Computed values

With HSE06, we obtain for AgInGeSe4 in I-4, No. 82 a calculated band gap of 1.91 eV. In experiments on AgInGeSe4 (tetragonal), the band gap is 1.58 eV.
With r2SCAN, with HSE06's ε∞, we obtain for Gd3FeO6 in Cmc2_1, No. 36 a largest coupling of a longitudinal thickness vibration of 0.2 %, a largest longitudinal piezoelectric voltage coefficient of 14.6 mV m/N, a largest harvesting figure e31,f²/ε of 0.6 GPa and a largest coupling of a shear thickness vibration of 0.7 %.
With r²SCAN, we obtain for K2Mg5Sn3 in I4/mmm, No. 139 a magnetic moment of 0.00 μB/atom.
With HSE06, we obtain for InSiS in R-3m, No. 166 a calculated least direct gap of 1.66 eV.